First-principles data

Within PBEsol on rescaled r2SCAN geometries, a freestanding 1.84-nm-thick (110)-oriented thin film of copper dialuminide [I4/mcm] (ordered fluorine adsorption at 4.9 atoms/nm² on the upper face of a slab of 17 atomic planes, each side ending in Al initially 1.35 Å from the Al plane beneath, conduction along [001] at 300 K) (remark: not checked against measurements) is found to have a ballistic electrical conductance per unit transverse length of 15.1 G₀/nm, a ballistic Landauer conductance per cross-sectional area G/A of 0.634 ×10¹⁵ S/m², a ballistic G/A as a fraction of the bulk value of 0.554, a (σ/τ)/(σ/τ)_bulk at equal constant τ of 0.370 and a ballistic conductance ratio G/G_clean (same crystallographic direction) of 0.730.

One NO molecule in amorphous hydrogenated silicon with 10 at.% hydrogen content (simulated as H12Si108) (bottleneck of one cell, d(center–nearest atom) = 1.35 Å in the unperturbed host, guest–host d_min = 2.09 Å for O···H) was studied in r2SCAN+rVV10 (remark: not checked against measurements; a learned potential made the glass; the search can miss sites where the gas takes an electron or reacts; for the intact gas, which may also react with the glass; the gas reacts beyond the saddle), where its permeation activation energy E_P (maximum along the most favorable pathway through the glass, measured from the free gas) equals 1.20 eV, its diffusion barrier (highest point on the lowest-barrier path through the glass, relative to the lowest-energy site) equals 1.33 eV and its ΔE_ZPE for the barrier to permeation equals 0.03 eV.

Within DFT-LDA, the SnS-type GeS monolayer (at +2% strain along the zigzag axis with the other axis held, in a form with no polar shift, on the polar form's lattice) (remark: not checked against measurements) is found to have an energy referenced to the polar state of 79.98 meV per 4-atom cell.

The reaction Hf* + CH3OH(g) → Hf(OCH3)* + H* (on O) at a top Hf atom (originally bonded to 6 O) on clean (-111)-oriented slab of monoclinic HfO2 (A = 1.31 nm² per surface cell) was studied in HSE06-D3(BJ)//r2SCAN+rVV10 (remark: not checked against measurements), where its ΔE_rxn for the ligand-uptake step equals -1.72 eV.

Within TASK, Heusler AlNbNi2 (remark: not checked against measurements; the lattice has imaginary phonons at 295 K in one or more functionals) is found to have a total Fermi surface area, summed over both spins of 24.3 Å⁻², a mean Fermi velocity v_F of 4.07 ×10⁵ m/s and an electronic density of states at the Fermi energy, N(E_F) of 0.510 states/(eV atom).

Within RPBE, Ni at the fcc Cu Σ9 (221)[1-10] symmetric tilt GB (A = 0.77 nm² per solute) (remark: the same calculation in r2SCAN missed its lab check) is found to have a segregation energy at the most stable site, relative to a substitutional site in bulk Cu (negative = favorable segregation) of 0.00 eV.

Within HSE06//r2SCAN+rVV10, the reaction HF(g) → HF(surface, split or whole) on H-terminated Si(100)-(2×1), one H per dimer atom, with 0.8 HF per nm² adsorbed (A = 1.18 nm² per surface cell) (remark: r2SCAN+rVV10 missed its lab check on metals; a rebuilt layer, which a real surface needn't reach) is found to have an average ΔE of reaction over the coverage range from zero to the present coverage of -0.95 eV.

A palladium interstitial defect (Pd_i) in disilicon dinitride oxide [Cmc2_1] was studied in r²SCAN (remark: the spin is unsure; a lower state may be missing), where its unpaired-electron count n_unp at a net charge of +1 equals 1, its unpaired-electron count n_unp at a net charge of 0 equals 0.0, its unpaired-electron count n_unp at a net charge of -2 equals 0.0 and its local magnetic moment on the Pd atom in charge state +1, within its PAW sphere equals 0.75 μ_B.

gaseous RhCp(chd)⁻ (doublet, rearranged, anion of: (1,3-cyclohexadiene)(cyclopentadienyl)rhodium) was studied in ωB97X-D3(BJ) (remark: the ion is at best metastable), where its vibrational zero-point energy equals 5.607 eV.

Within LAK on r2SCAN geometries, an O atom (bonded to 2 In, 1 Ga and 1 Zn; 3.50 Å from the defect) at interstitial H (charge -1; as a hydroxyl; nearest metals Ga at 2.5 Å, Ga at 2.6 Å, In at 2.7 Å, In at 2.7 Å and In at 2.8 Å) in amorphous In-Ga-Zn oxide (In:Ga:Zn = 2:1:1) (remark: such values missed their lab check; a learned potential made the glass; metals trap two of the electrons, and in HSE06 such forms are almost never as stable as charge +1; includes a lasting rearrangement of the glass) is found to have a C_Q (e²qQ/h) of ¹⁷O of -2.88 MHz.

gaseous CuF(OH) (name: fluoro(hydroxo)copper) was studied in ωB97M-V//ωB97X-D3(BJ) (remark: not checked against measurements), where its first vertical ionization energy equals 11.36 eV.

Within PBE0-D3(BJ)//ωB97X-D3(BJ), the entrance-channel complex of the gas-phase NbF5 + Al(CH3)2Cl → NbClF4 + Al(CH3)2F exchange reaction (spin singlet) (remark: not checked against measurements) is found to have a ΔH_298 with respect to the isolated reactants of -85.1 kJ/mol.

CHOH adsorbed on Rh(111) precovered with 6.0 Cl per nm² (1.01 nm² cell) was studied in rev-vdW-DF2 (remark: this method missed its lab check on clean surfaces), where its formation energy taking CH4(g), H2O(g) and H2(g) as reference states equals 1.31 eV and its coverage-induced change in adsorption energy from the clean surface (positive if weaker) equals 0.11 eV.

Within r2SCAN + Boltzmann transport, TiPt8 [I4/mmm] (remark: this method missed its lab check) is found to have a ρ_ph along the a axis at 295 K of 12.8 μΩ·cm, a c-axis phonon-limited resistivity at 295 K of 11.3 μΩ·cm and a directionally averaged electron-phonon resistivity at 295 K of 12.2 μΩ·cm.

the aqueous cleavage of the Si-O bond of Si(OH)2F-OSiH3 (a cluster model of SiO2) by water (helped by HF) (3 further explicit waters, etchant at 1 mol/L, associative path) was studied in ωB97M-V/SMD//B3LYP-D4 (remark: this method missed its lab check), where its electronic energy of the reactant complex relative to the isolated reactants equals -46.6 kJ/mol, its E_el(TS1) − E_el(separated reactants) for Si–O bond formation with H transfer equals -0.4 kJ/mol, its electronic energy of INT1 (adduct) relative to the isolated reactants equals -14.7 kJ/mol, its E_el(TS2, H transfer) − E_el(separated reactants) equals -13.6 kJ/mol, its electronic energy of the adduct intermediate IM2 with respect to the separated reactants equals -15.5 kJ/mol and its electronic energy of TS3 (Si-O bond cleavage) relative to the separated reactants equals -10.5 kJ/mol.

Within rev-vdW-DF2//PBE0-D3(BJ), the gas-phase reaction Al(CH2CHCH2)(N(CH3)2)2 → Al(N(CH3)2) + CH3N(CH3)CH2CHCH2 (remark: not checked against measurements) is found to have a ΔH_298K of reaction of 194.2 kJ/mol.

Within transition-state theory on r2SCAN+rVV10, the reaction Ru(CO)3(tmm·H)* + H2 → Ru(CO)2(tmm·H)(H2)* + CO on amorphous Ta2O5 at a coverage of 4.7 OH/nm² after conversion of one O-H* site to O-Ru(CO)3(tmm·H)* by Ru(tmm)(CO)3 with no gaseous byproduct (at a gas pressure of 10 Pa, in a 1.27 nm² simulation cell) (remark: not checked against measurements; a lower path may exist; one patch of a glass that a learned potential made; the slab has a lower form; with estimated vibrations) is found to have a log10 of the site-normalized net reaction rate in s⁻¹ at 150 °C, with competing channels neglected of -9.8, a log10 of the site-normalized net reaction rate in s⁻¹ at 250 °C, with competing channels neglected of -7.2, a log10 of the site-normalized net reaction rate in s⁻¹ at 350 °C, with competing channels neglected of -5.5 and a log10 of the site-normalized net reaction rate in s⁻¹ at 450 °C, with competing channels neglected of -4.2.

A neutral Mg atom on Ga's site in clean GaN (10-10) facet (lateral cell area of 1.32 nm²) was studied in r2SCAN+rVV10 (remark: a carrier lies partly on the slab's underside), where its bond-averaged d(Mg–host) for Mg in the surface atomic layer equals 2.00 Å, its average magnesium–host bond length (magnesium in the second atomic layer) equals 2.02 Å, its mean Mg–host bond length with Mg two atomic layers below the topmost layer equals 2.05 Å, its mean length of the Mg atom's bonds to the host (in the fourth atomic layer) equals 2.04 Å and its mean Mg-host bond distance (Mg in the 6th atomic layer) equals 2.03 Å.

Within HSE, the aluminum–nitrogen complex (Al_Ti–N_O) in anatase (titanium(IV) oxide) (ground-state structure at each charge state q) (remark: not checked against measurements) is found to have a (+4/+1) transition level above the valence band of 2.28 eV, a pressure coefficient of the (+4/+1) transition level relative to the valence band maximum of -18 meV/GPa and a rate of change with pressure of E_C − E_T for the (+4/+1) level of 17 meV/GPa.

Within HSE, Br on O's site in rutile GeO2 [P42/mnm] (remark: a further charge may be stable; this method missed its lab check) is found to have a highest thermodynamically stable charge state of 1 e and a lowest stable defect charge state of 0.00 e.

Within r2SCAN + Boltzmann transport with a constant mean free path, Cu2Se2Tl [I4/mmm] (after r2SCAN structural relaxation) (remark: this method missed its lab check; so anisotropic that a polycrystal's value can lie far from the mean) is found to have a n_H(295 K) from the magnitude of the mean Hall coefficient of 2.45 ×10²² cm⁻³ and a carrier Hall mobility normalised to a mean free path of 1 nm at 295 K of 1.12 cm²/Vs.

The reaction C4H9O2* + H2O → C4H10O2 + OH* at a full inhibitor layer of butanal (bound by butanal + H* → C4H9O*; 3.0 per nm²) on hydroxylated m-ZrO2(-111) slab carrying 4.5 bridging OH per nm² (slab cell with a surface area of 1.33 nm²) was studied in r2SCAN+rVV10, where its length of the new O-Zr bond in the product equals 2.07 Å.

Within RPBE//rev-vdW-DF2, the reaction Mo(C6H6)2* + O* → Mo(cyclo[CCHCHCHCHCH])(C6H6)* + OH* on Mo(110) (remark: this method puts whole depositions too far uphill) is found to have a ΔE of reaction with adsorbates at infinite separation of -1.39 eV.

The band of the Si-O stretch of OH bonded to Si (mixed with the motion of the slab's own bonds; 4 modes per cell) at the reacting site before the step O-H* + SiMe3(NMe2) → O-SiMe2(NMe2)* + CH4 on amorphous SiO2 with 4.1 OH per nm² (1.5 nm² cell) was studied in rev-vdW-DF2 (remark: not checked against measurements; one small patch, and a learned potential made the glass), where its IR intensity per cell with the field normal to the surface equals 250 km/mol.